A (010)-oriented surface of C2 Mo1 U1 (Pnma, #62) (film 7.9 angstroms in thickness) was studied in r²SCAN, where its calculated E_gap equals 0.00 eV.

Within r2SCAN+SOC, a (110)-oriented surface of C1 Ge1 Si1 (I4_1md, #109) (film 3.6 angstroms in thickness) is found to have a calculated E_gap of 0.00 eV.